Calculated properties

1. C₁₆H₁₁CdIN₂O (#2): r²SCAN+rVV10 volume 11.5 Å^3/atom
2. Rb₂KAu₃Bi₂ (#166): r²SCAN+rVV10 volume 32.4 Å^3/atom
3. ThZrGe₂O₈ (#119): r2SCAN volume 13.1 Å^3/atom
4. Ag₃PdBr₇ (#8): r²SCAN+rVV10 volume 27.7 Å^3/atom
5. Ag₃PaF₈ (#139): r2SCAN volume 15.1 Å^3/atom
6. La₂Ni₂InAl (#8): r2SCAN volume 21.9 Å^3/atom
7. TiMnCoSi (#216): r2SCAN volume 11.4 Å^3/atom
8. CsGaCrF₆ (#74): r²SCAN+U volume 15.8 Å^3/atom
9. Pt₃AgP (#12): r2SCAN volume 16.7 Å^3/atom
10. MnGaBr₂F (#123): r²SCAN+U volume 23.6 Å^3/atom
11. RbKAgH3 (P21/m): r2SCAN volume 23.3 Å^3/atom
12. C₂₆H₂₈N₆O₄S₂ (#2): r²SCAN+rVV10 volume 9.2 Å^3/atom
13. LiUGeO₅ (#15): r²SCAN+U volume 13.8 Å^3/atom
14. BaRuSbO₆ (#149): r2SCAN volume 15.5 Å^3/atom
15. Hf2Ni2Ag (P4/mbm): r2SCAN volume 16.1 Å^3/atom
16. FeCo₂CuN (#123): r2SCAN volume 10.5 Å^3/atom